Calculated properties

The point defect Se_{Sb} in CuAu-ordered GaAs0.5Sb0.5 [P-4m2, No. 115] (1 in 8) was studied in MACE-MPA-0 (machine-learned potential), where its substitution energy equals -0.5 eV.
As substituting for S in Hg2STe [P-4m2] (under -0.5% of biaxial strain in the (001) plane, 1 in 8) was studied in MACE-MPA-0+D3(BJ) (machine-learned potential), where its substitution energy equals 0.9 eV.
Within DFT (r2SCAN), the point defect Mg_{Zn} in MnZnS2 [Cm, No. 8] (1 in 8) (remark: doubtful: it includes the strain energy of another functional's geometry) is found to have a substitution energy of -1.3 eV.
Within MACE-MPA-0 (machine-learned potential), the point defect N_{O} (2-fold site) in PbSrNb2O6 [Cmmm, No. 65] (1 in 18) is found to have a substitution energy of 2.4 eV.